Relaxed structures from a DFT study of interstitial H near the interface of Al2O3 on Si(001)

They can include metastable forms and reference structures, such as a clean host or a free molecule. Learned potentials proposed many of the starting structures, and made any amorphous part.

A periodic cell (Al108H9O186Si208, net moment 1 μB), relaxed in HSE06:
511
Lattice="10.8885 10.8885 0 -10.8885 10.8885 0 0.0498 0.3116 31.9149" pbc="T T T"
O 1.437 4.234 0.07
O -6.859 7.089 0.12
O 4.028 7.086 0.122
O 1.433 15.118 0.078
Si -2.516 2.582 0.549
Si 0.228 5.289 0.537
Si -5.784 5.922 0.534
Si 5.104 5.918 0.536
Si -4.882 10.423 0.502
Si 6.006 10.422 0.507
Si 0.228 16.177 0.544
Si -2.517 13.47 0.552
Si -0.192 0.454 0.679
Si 2.551 3.181 0.713
Si -7.856 8.246 0.717
Si 3.032 8.243 0.721
Si -3.153 8.766 0.656
Si 7.736 8.766 0.654
Si -0.193 11.343 0.685
Si 2.55 14.068 0.715
Si -4.088 6.974 1.843
Si 1.379 6.952 1.812
Si 6.802 6.971 1.838
Si -4.011 12.22 1.84
Si 6.879 12.221 1.838
Si 1.381 17.843 1.811
Si -1.328 4.163 1.884
Si -1.392 9.705 1.888
Si 9.5 9.704 1.881
Si -1.329 15.051 1.888
Si 1.426 1.547 1.974
Si 4.107 4.335 1.981
Si -6.58 9.666 1.998
Si 4.309 9.664 2
Si 1.426 12.434 1.979
Si 4.108 15.224 1.978
Si 5.524 13.722 3.147
Si -2.687 5.591 3.168
Si 0.038 8.315 3.176
Si -8.042 11.037 3.236
Si 2.847 11.035 3.238
Si -5.366 13.722 3.15
Si -2.688 16.48 3.168
Si 0.039 19.205 3.173
Si 0.006 2.854 3.33
Si 2.711 5.653 3.311
Si 8.217 11.025 3.346
Si 0.004 13.744 3.333
Si 2.713 16.543 3.309
Si -5.346 8.264 3.376
Si 5.545 8.259 3.371
Si -2.677 11.026 3.354
Si -4.026 4.208 4.542
Si -4.027 15.099 4.542
Si 1.39 4.241 4.641
Si -1.324 6.954 4.558
Si -9.462 9.667 4.55
Si 1.429 9.665 4.551
Si -6.725 12.421 4.594
Si 4.167 12.42 4.591
Si 1.39 15.132 4.64
Si -1.324 17.845 4.555
Si -1.317 1.494 4.686
Si 4.113 6.95 4.671
Si -6.778 6.951 4.674
Si -4.001 9.636 4.703
Si 6.894 9.633 4.69
Si -1.318 12.385 4.69
Si -5.387 5.551 5.946
Si 5.502 5.554 5.947
Si -2.688 2.884 5.979
Si 2.781 2.869 5.962
Si 0.032 5.609 5.967
Si -8.133 8.331 5.981
Si -2.632 8.278 6.009
Si 2.762 8.33 5.979
Si -10.806 11.007 5.963
Si -5.391 11.044 5.985
Si 0.086 11.008 5.962
Si 5.508 11.036 5.97
Si -2.689 13.779 5.981
Si 2.783 13.758 5.957
Si 0.03 16.502 5.965
Si -2.632 19.169 6.005
Si 1.427 1.49 7.324
Si -1.312 4.235 7.33
Si 4.146 4.218 7.317
Si -4.026 6.91 7.324
Si 1.416 6.954 7.33
Si -6.763 9.678 7.335
Si -1.264 9.658 7.332
Si 4.142 9.677 7.325
Si -4.028 12.402 7.346
Si 1.433 12.381 7.32
Si 6.864 12.388 7.34
Si -1.314 15.133 7.33
Si 4.145 15.103 7.316
Si -4.025 17.806 7.324
Si 1.407 17.846 7.333
Si -1.268 20.546 7.334
Si 0.051 2.852 8.679
Si -2.661 5.577 8.699
Si 2.796 5.582 8.676
Si -5.389 8.296 8.671
Si 0.08 8.315 8.697
Si 5.505 8.298 8.678
Si -8.12 11.021 8.702
Si -2.634 11.028 8.675
Si 2.793 11.025 8.684
Si 8.254 11.022 8.684
Si 0.054 13.748 8.67
Si 5.491 13.747 8.678
Si -5.397 13.766 8.69
Si -2.661 16.479 8.703
Si 2.79 16.47 8.669
Si 0.067 19.204 8.706
Si -4.016 4.191 10.029
Si 1.427 4.215 10.021
Si -6.735 6.926 10.044
Si -1.294 6.964 10.028
Si -3.998 9.653 10.014
Si 1.45 9.662 10.05
Si 6.888 9.655 10.033
Si -6.751 12.39 10.023
Si 4.14 12.389 10.033
Si -4.02 15.115 10.045
Si 1.422 15.109 10.022
Si -1.304 17.861 10.049
Si -1.293 1.491 10.078
Si 4.163 6.927 10.056
Si -9.478 9.664 10.079
Si -1.29 12.388 10.062
Si -5.345 11.052 11.337
Si -2.688 2.843 11.427
Si -5.334 5.564 11.386
Si 0.071 5.601 11.356
Si -8.111 8.279 11.399
Si -2.645 8.303 11.405
Si 2.794 8.284 11.405
Si 0.099 11.022 11.41
Si 5.545 11.057 11.359
Si -8.123 13.72 11.384
Si -2.688 13.748 11.408
Si 2.762 13.73 11.386
Si -5.33 16.483 11.435
Si 0.064 16.49 11.365
Si -2.659 19.196 11.44
Si -10.836 11.013 11.47
Si -6.684 9.669 12.637
Si -1.316 4.271 12.688
Si 4.209 9.676 12.664
Si -6.698 15.042 12.687
Si 4.183 15.061 12.683
Si -1.332 15.166 12.697
Si -3.952 6.895 12.771
Si 1.417 6.918 12.763
Si -1.276 9.667 12.754
Si 9.537 9.675 12.844
Si -9.455 12.384 12.811
Si -4.035 12.374 12.788
Si 1.42 12.397 12.802
Si 6.849 12.37 12.83
Si 1.403 17.812 12.771
Si -3.966 17.833 12.853
Si 2.854 5.5 13.997
Si -5.326 8.343 13.984
Si 2.884 10.987 14.049
Si 2.85 16.407 14.006
Si -0.023 2.924 14.051
Si 0.027 8.27 14.132
Si 5.549 8.41 14.098
Si -8.003 10.954 14.059
Si -2.616 11.051 14.12
Si -0.043 13.815 14.06
Si -2.582 5.554 14.199
Si -5.417 13.722 14.166
Si 5.473 13.759 14.166
Si -2.595 16.431 14.231
Si 0.001 19.148 14.152
Si 8.167 11.033 14.271
Si 1.477 4.164 15.35
Si -6.701 6.975 15.251
Si 4.179 6.951 15.253
Si -3.856 9.533 15.349
Si 1.47 9.659 15.342
Si 1.456 15.07 15.346
Si -9.438 9.649 15.352
Si -1.377 1.651 15.518
Si -4.024 4.205 15.527
Si 4.114 12.369 15.547
Si -1.391 12.514 15.518
Si -4.044 15.049 15.538
Si -1.244 6.922 15.642
Si -6.762 12.328 15.554
Si 6.783 9.684 15.708
Si -1.277 17.819 15.674
Si -10.411 11.475 16.393
Si 0.483 11.476 16.385
Si -5.146 5.934 16.635
Si 5.717 5.886 16.643
Si 2.699 8.122 16.6
Si -8.715 13.15 16.57
Si 2.163 13.17 16.556
Si 2.687 19.01 16.61
Si 0.553 5.789 16.726
Si 0.53 16.679 16.748
Si -2.846 8.118 16.961
Si 7.97 13.618 17.048
Si -2.902 18.988 17.021
O 1.595 7.005 17.124
Si 5.606 11.327 17.083
Si -2.983 13.535 17.06
O 1.596 17.878 17.131
O -4.014 6.982 17.247
H -5.216 9.963 17.186
Si -5.493 11.407 17.338
O -4.02 17.792 17.271
O -3.979 12.181 17.549
O 6.974 12.277 17.504
H 4.944 5.337 17.773
O -7.334 8.703 17.82
O 3.595 8.706 17.793
H -10.727 11.177 17.819
H 0.172 11.19 17.815
H 4.987 16.272 17.776
O 2.163 2.345 18.235
O 0.441 5.05 18.182
O 2.169 13.253 18.218
O 0.429 15.933 18.203
O -2.337 8.822 18.312
O 8.519 8.752 18.392
O -2.596 3.344 18.481
O -2.651 14.181 18.479
O 5.197 11.278 18.717
O -5.856 11.596 18.941
Al 1.058 14.524 19.248
Al 1.012 3.641 19.25
O -9.411 10.043 19.305
O 1.491 10.043 19.287
Al -9.314 11.755 19.306
Al 1.603 11.752 19.28
Al 7.016 11.784 19.407
Al -7.193 8.289 19.481
Al 3.716 8.265 19.453
Al -3.893 11.817 19.475
O 2.447 4.661 19.65
O 5.416 7.605 19.627
O -2.13 11.526 19.648
O 8.77 11.494 19.611
O 2.487 15.569 19.612
O 0.301 2.064 19.679
Al 1.126 6.059 19.746
O -5.503 7.615 19.661
O 0.338 12.949 19.687
O 5.395 15.609 19.837
Al 1.143 16.944 19.758
O -2.983 5.613 19.871
Al -2.248 9.647 19.888
Al 8.632 9.632 19.931
O -5.53 15.6 19.853
O -2.99 16.492 19.872
O 2.227 7.478 19.991
O 2.219 18.377 20.028
Al -4.641 6.165 20.081
O -0.217 7.23 20.086
Al -4.656 17.03 20.073
O -0.218 18.1 20.095
Al -3.251 3.78 20.155
O -4.01 10.15 20.2
Al -3.232 14.666 20.169
O 6.895 10.165 20.305
O 6.577 13.194 20.313
Al 0.84 8.794 20.352
Al 4.432 11.109 20.4
O -4.282 13.225 20.392
Al 0.836 19.679 20.37
O 0.179 4.713 20.535
Al -6.548 11.176 20.534
O 2.891 11.958 20.496
Al -1.079 1.596 20.644
Al 3.863 4.429 20.614
O -8.114 11.963 20.606
Al -1.057 12.502 20.646
Al 3.893 15.329 20.592
O 0.263 15.575 20.574
Al -1.763 6.612 20.718
O 4.273 9.415 20.679
O -6.632 9.458 20.69
Al -1.784 17.52 20.707
O -0.734 9.647 20.797
O -0.74 20.516 20.821
Al -4.896 8.779 20.942
Al 6.007 8.728 20.964
O -2.816 8.114 21.059
O -2.823 18.996 21.087
O -1.828 3.122 21.186
O -1.806 14.041 21.183
O 4.127 13.93 21.637
O -6.791 13.919 21.669
O -4.762 6.592 21.826
O 6.111 6.612 21.815
O 5.221 11.627 21.909
O 3.405 5.517 22.036
O -5.634 11.636 21.969
O 3.411 16.393 22.026
O -0.295 0.931 22.059
O 1.362 9.212 22.112
O -0.278 11.829 22.056
Al 2.807 12.801 22.055
Al -8.197 12.89 22.092
Al -5.044 13.413 22.109
Al 5.846 13.393 22.063
O 6.922 14.941 22.063
O -3.957 14.964 22.091
Al -0.452 15.337 22.15
O 1.359 20.112 22.135
Al -0.42 4.403 22.155
O -1.805 5.675 22.249
O -1.803 16.594 22.241
O 1.448 3.236 22.342
O 1.526 14.016 22.384
Al -0.259 10.042 22.513
Al -0.271 20.926 22.529
O 6.196 9.142 22.732
O -4.677 9.17 22.712
Al 4.657 6.482 22.774
Al 4.664 17.357 22.774
Al 8.191 8.442 22.889
Al -2.7 8.454 22.863
Al 6.646 10.935 22.904
O 7.351 12.559 22.915
Al -2.578 3.127 22.978
Al 2.158 4.702 23.007
Al -4.212 10.958 22.956
O -3.515 12.581 22.963
Al -2.558 14.03 22.995
Al 2.174 15.541 22.988
Al -3.662 5.58 23.102
O 0.702 5.643 23.052
Al -3.673 16.473 23.122
O 0.723 16.508 23.058
O -0.911 8.317 23.172
O -0.905 19.204 23.203
O -6.903 7.971 23.265
O 3.968 7.976 23.268
O -2.544 10.223 23.261
O 8.324 10.213 23.253
O 2.169 11.787 23.328
Al -8.461 8.772 23.413
Al 2.407 8.773 23.412
O -8.792 11.873 23.374
O -0.841 3.151 23.483
Al 0.43 12.709 23.512
O -0.812 14.075 23.454
Al 0.338 1.753 23.6
Al -0.011 7.01 23.95
O -3.24 7.168 23.953
O -5.598 13.638 23.991
O 5.28 13.622 23.975
O -5.416 16.469 24.015
O 5.484 16.463 24.015
Al 0.015 17.888 23.955
O -3.245 18.048 23.972
O -0.139 10.818 24.248
O -2.944 4.356 24.317
Al -5.911 9.196 24.27
Al 4.963 9.184 24.282
O -2.927 15.258 24.328
O -0.196 21.74 24.263
O 2.966 4.127 24.442
O -5.142 10.834 24.531
O 5.712 10.83 24.492
O 2.982 15.036 24.451
O 1.446 7.85 24.578
O 1.469 18.742 24.587
O -7.675 9.816 24.657
O 3.181 9.758 24.727
Al -6.158 15.103 24.722
Al 4.749 15.094 24.717
Al -1.751 10.476 24.845
Al 9.084 10.483 24.844
Al -8.723 11.348 25.105
Al 2.129 11.333 25.084
Al -5.802 12.324 25.105
Al 5.067 12.314 25.093
O 1.041 12.95 25.295
O 1.02 2.042 25.375
O -0.635 6.159 25.362
O -0.619 17.045 25.367
Al -2.02 5.071 25.594
Al -3.496 7.689 25.64
O -5.186 8.304 25.643
Al -2.012 15.969 25.608
Al 7.383 7.689 25.661
O 5.696 8.302 25.654
O -2.334 9.045 25.707
O 8.538 9.048 25.71
O -7.434 12.478 25.702
O 3.438 12.457 25.689
Al 2.312 3.156 25.875
Al 2.329 14.034 25.856
Al 1.992 8.449 26.198
O -2.342 11.483 26.197
O 8.519 11.487 26.198
Al 1.978 19.308 26.225
O -3.165 6.113 26.441
O -9.434 10.21 26.435
O 1.43 10.229 26.447
O -6.404 15.24 26.495
O 4.498 15.23 26.493
O -3.159 17.003 26.457
O 1.846 4.905 26.59
O -5.01 12.911 26.582
O 5.861 12.896 26.576
O 1.854 15.782 26.611
O -1.025 4.234 26.817
O 3.461 7.443 26.765
O -1.018 15.122 26.825
O 3.461 18.329 26.76
Al 0.272 5.754 26.924
Al 0.278 16.629 26.931
Al 3.392 5.712 27.077
Al 3.413 16.594 27.073
O 0.795 7.527 27.185
Al -3.532 12.259 27.193
Al 7.339 12.261 27.2
O 0.783 18.404 27.199
Al -5.693 8.122 27.42
Al 5.181 8.12 27.428
Al -2.664 9.761 27.361
Al 8.22 9.765 27.369
O -3.648 8.295 27.677
O 7.241 8.297 27.682
Al -10.473 10.87 27.737
O -8.135 13.781 27.739
Al -6.159 13.759 27.692
O 2.757 13.768 27.727
Al 4.73 13.756 27.694
Al 0.408 10.867 27.758
O -0.95 20.623 27.942
Al -1.218 2.985 27.996
O -0.956 9.732 27.958
Al -1.217 13.878 28.009
Al -3.272 6.597 28.165
O -3.836 10.89 28.228
O 7.051 10.891 28.241
O -2.924 13.54 28.185
O 7.96 13.543 28.179
Al -3.276 17.488 28.182
O -0.276 1.524 28.336
O -5.239 6.545 28.255
O 5.652 6.55 28.268
O -0.271 12.419 28.34
O -6.201 9.431 28.384
O 4.685 9.431 28.394
O -1.455 6.898 28.537
Al -0.251 8.144 28.482
Al -0.261 19.035 28.492
O -1.467 17.796 28.564
O 0.508 5.239 28.687
O 0.505 16.127 28.694
Al 1.903 4.206 28.84
O -6.456 12.248 28.793
O 4.435 12.248 28.801
Al 1.906 15.094 28.813
O 3.326 16.167 28.846
O 3.32 5.284 28.852
O -9.088 10.956 28.931
O 1.799 10.955 28.943
Al -8.183 12.444 28.959
Al 2.706 12.441 28.958
O -5.281 14.672 28.963
O 5.611 14.671 28.963
Al -5.433 10.754 29.133
Al 5.453 10.754 29.142
O -2.927 5.235 29.289
O -2.927 16.117 29.295
Al 5.004 5.405 29.422
Al 5.008 16.293 29.419
Al -3.599 14.531 29.541
Al 7.294 14.535 29.537
Al -1.077 5.418 29.622
Al -1.078 16.307 29.634
O -0.989 3.519 29.68
O -0.987 14.409 29.692
O 1.642 2.714 29.878
O 0.557 8.61 29.878
O 1.647 13.609 29.869
O 0.556 19.503 29.879
Al -0.034 2.086 30.173
Al -0.025 12.98 30.18
Al -9.482 9.958 30.377
Al 1.405 9.954 30.383
O -5.178 10.909 30.85
O 5.707 10.909 30.857
O -10.478 11.34 31.035
O 0.411 11.341 31.042
O -5.366 16.45 31.038
O 5.527 16.458 31.034
O -0.597 6.005 31.177
H -2.677 8.7 31.192
H 8.207 8.702 31.186
O -3.35 14.057 31.163
O 7.542 14.062 31.16
O -0.598 16.897 31.186
O -8.276 9.609 31.507
O 2.609 9.605 31.514
H -7.492 13.749 31.541
H 3.391 13.743 31.543
O -1.097 1.995 31.883
O -1.096 12.885 31.89
